Computed values

GdGa3O6 (Cm) by DFT (PBEsol) -> average distance from the Gd site to its 6 nearest neighbors 2.262 Å